Formula & Symmetry & Theory & Remark & Highest optical phonon frequency at Γ [1/cm] \\
\hline
AgCuF$_6$ & P312, #149 & PET-MAD-S 1.6 (machine-learned potential) & without LO-TO splitting & 549 \\